First-principles data

crystal	symmetry	system	theory	remark	result
adsorbed TiCl4 on bare Rh(111)	-	not dissociated, surface concentration 1.01E14 cm-2	vdW-DF2	the same calculation in r2SCAN+rVV10 missed its lab check	E_slab+ads − E_slab − E_ads,free -1.36 eV
orthorhombic-phase (100) Hf0.5Zr0.5O2 on top of a-Al2O3	-	O atom (bonded to 3 Al at 1.76 to 1.88 Å; 4.9 Å into the amorphous Al2O3 from the interface) in a stack	HSE06 ΔSCF	atoms' shifts narrowly missed their lab check; one small model of the interface; the alloy is an ordered stand-in; includes this model's interface dipole	O 1s core-level shift relative to the mean binding energy inside orthorhombic Hf0.5Zr0.5O2 0.31 eV
bare Mo(110)	-	reaction MoO2Cl2 → MoOCl* + O* + Cl* (in which further bonds part too), 1.12 nm² cell	rev-vdW-DF2//r²SCAN+rVV10	not checked against measurements; other bonds change too	reaction energy from the separated reactants to the adsorbed products -5.57 eV
aqueous-phase complexation of [InF4(H2O)2]⁻ with F⁻ yielding [InF5(H2O)]²⁻ and H2O	-	-	LC-ωPBE-D3(BJ)/SMD//B3LYP-D4 with no outer waters	the same calculation in ωB97M-V/SMD missed its lab check; the method's mean absolute error on like measurements is 8.8 log units	decadic logarithm of the complexation constant at 25 °C 10.1
diamond cubic Si	Fd-3m	Al on Si's site next to Ga on Si's site, charge -1, spin 1/2, about C3v symmetry, nucleus: Si with 4 Si at 2.35 to 2.36 Å, 7.85 Å from the atom with the most spin, mean of 3 alike	r²SCAN on HSE06 geometries	-	Voronoi spin population of the atom 0.010 electrons
gas-phase dissociation TiCl2(NEtMe)⁻ → TiCl(NEtMe)⁻ (rearranged) + Cl	-	-	ωB97M-V//ωB97X-D3(BJ)	not checked against measurements	0 K dissociation energy 5.39 eV
dissociative electron attachment to gas-phase GaCl2 yielding GaCl⁻ + Cl	-	-	PBE0-D3(BJ)//ωB97X-D3(BJ)	not checked against measurements	0 K thermochemical threshold energy 1.84 eV
hexagonal SiC (4H, P6₃mc) containing 3.8×10²⁰ As atoms/cm³ in place of 0.781% of the Si atoms	-	uncharged dopants in a regular array, each on a quasi-cubic site next to 4 carbon atoms, r2SCAN lattice as before doping, 3m symmetry at the dopant, SOC ignored	r2SCAN	not checked against measurements; another form is close in energy, and other methods may prefer it	electron–dopant scattering potential (rms matrix element × cell volume) for states 1.18 Å⁻¹ apart and 0.00 eV from the band edge 19 eV Å³
bixbyite In2O3	Ia-3	Te(O), charge 0, atom: O with 4 In at 2.07 to 2.25 Å, 4.4 Å from the defect	PBEsol ΔSCF on r²SCAN geometries	such values missed their lab check	O 1s BE shift vs. pristine crystal 0.39 eV
slab model of the orthorhombic Pca21 Hf0.5Zr0.5O2 (100) surface (free-standing, 6 cation layers)	-	polarization along the c axis, alternating Hf/Zr layers, coverage of 1 NH3 per 26 Å² on each surface	LDA on r²SCAN+rVV10 geometries	not checked against measurements; sensitive to the arrangement of H	vacuum level (VL) offset of the +P face with respect to the −P face -0.20 eV
aqueous-phase H3O⁺-mediated hydrolysis of the P–O linkage in phosphosilicate glass modeled as the PO(OH)2-OPO(OH)2 cluster	-	3 additional explicit water molecules, 1 M etchant, associative mechanism	ωB97M-V/SMD//B3LYP-D4	this method missed its lab check; probably too high, as the hydronium must stay beside the bond	in vacuo electronic energy contribution to the free energy of activation at 25 °C 33.0 kJ/mol; solvation part of ΔG_act (continuum model, T = 25 °C) 63.3 kJ/mol; ZPE part of the Gibbs barrier (25 °C) -13.1 kJ/mol; thermal correction to ΔH‡ at 25 °C (ZPE not included) 0.7 kJ/mol; entropic contribution (−TΔS‡) to the Gibbs free energy of activation at 25 °C -1.6 kJ/mol
sinoite (Si2N2O)	-	Cr(Si), ground-state configuration in each charge state	r2SCAN	not checked against measurements	defect relaxation volume in charge state -2 at EF = E_VBM 16.3 Å³; ΔV_rel (q = -2, EF = EC) -5.0 Å³
the reaction C2* → 2 C* on Ni-terminated δ-Ni2Si(100) (axes b < a < c)	-	-	r²SCAN+rVV10//rev-vdW-DF2	the same calculation in rev-vdW-DF2 missed its lab check; the surface itself rearranges	intrinsic activation energy of the surface step, from the adsorbed reactant 2.30 eV
amorphous form of InGaZnO4	-	In atom (bonded to 5 O at 2.08 to 2.27 Å), pristine structure from quench run 3	LAK on r²SCAN geometries	such values missed their lab check, which had only other elements; a learned potential made the glass	QCC C_Q for In-115 -160 MHz
TiO2 crystallized in the anatase phase	-	I41/amd phase under -1% (001) epitaxial strain, crystallographic axes of ideal anatase chosen so that a ≤ b	LDA	not checked against measurements	unit-cell dimension a 3.705 angstrom; lattice parameter b 3.705 angstrom; length of lattice vector c 9.616 angstrom; formula-unit volume 33.00 Å³
Sc7Cl10	C2/m	-	rev-vdW-DF2	has imaginary modes; open d shells are described poorly without a U	highest phonon wavenumber, LO-TO splitting not included 366 cm-1; zero-point energy 0.034 eV atom⁻¹; vibrational entropy S_vib(298 K), per mol f.u. 544.7 J/(mol K)
gas-phase dissociative electron attachment e⁻ + Ni(CO)2(py) → Ni(CO)(py)⁻ + CO	-	py: pyridine	ωB97M-V//ωB97X-D3(BJ)	not checked against measurements; the double hybrid and the other functionals disagree	0 K thermochemical threshold energy 0.49 eV
anatase TiO2 with 3 Ga for Ti and 1 interstitial Ga in 16 formula units	-	lowest arrangement found, stress-free, space group P1	r²SCAN+rVV10	not checked against measurements	O contribution to the valence band maximum 0.97; relative contribution of Ti orbitals to the CB edge 0.97
hafnium incorporated at one Al lattice site 2.8 Å beneath the RuAl(100) surface (Al-terminated)	-	-	rev-vdW-DF2	this method missed its lab check on pure metals	substitutional formation energy E_form (Hf supplied by solid hafnium, Al removed to solid aluminum) -0.33 eV; impurity segregation energy, E(this site) − E(same site type 5.8 Å deep) 0.12 eV
alpha-Si3N4	-	Ba(Si), Wyckoff 6c, CN = 4 (N), d_avg = 1.74 Å	HSE06	this charge state isn't settled	nearest-neighbour Ba–N distance, charge state +1 2.52 angstrom; Ba off-site displacement, q = +1 2.34 angstrom; nearest-neighbour Ba–N distance, charge state 0 2.52 angstrom; Ba off-site displacement, q = 0 2.29 angstrom; nearest-neighbour Ba–N distance, charge state -2 2.48 angstrom; Ba off-site displacement, q = -2 2.32 angstrom
(10-14)-oriented MgCl2 surface	-	reaction Mg* + 2 Cl* + 2 Hacac(g) → Mg vacancy + Mg(acac)2(g) + 2 HCl(g) at a top Mg atom (originally bonded to 5 Cl), 1.56 nm² slab cell	r²SCAN+rVV10	this method missed its lab check on which materials etch	overall reaction energy, normalized per atom removed 2.21 eV
Si–O cleavage reaction Si(OSiH3)2(CH3)–OSiH3 + 2 HF in water (cluster model of low-k OSG)	-	direct mechanism with no adduct intermediate, 3 additional explicit waters, preformed etchant complex at 1 mol/L	PBE0-D3(BJ)/SMD//B3LYP-D4	this method missed its lab check; the change with temperature is unreliable	log10 of the pseudo-first-order Eyring rate constant per bond in s⁻¹ at 80 °C and 1 mol/L preassociated etchant -0.7
the gas-phase dissociative electron attachment e⁻ + GeI3 → GeI2⁻ + I	-	-	CCSD(T)//ωB97X-D3(BJ)	not checked against measurements	0 K thermochemical threshold energy -0.91 eV
amorphous SiO2 with 4.1 OH per nm²	-	Si atom (in a molecule with no bond to the surface; bonded to N and 3 C; one of 2 alike) of intact adsorbed SiMe3(NHSiMe3), coverage 0.69 per nm²	PBEsol ΔSCF on r²SCAN+rVV10 geometries	its lab check passed, but had no case like this; one small patch, and a learned potential made the glass; the surface is metastable, as it has a lower form	Si 2p3/2 core-level binding energy (CLBE, from the surface's pre-adsorption vacuum level, aligned to one measured peak) 105.70 eV; silicon 2p3/2 core-electron binding energy shift (ΔCEBE) from the same level in the substrate -2.89 eV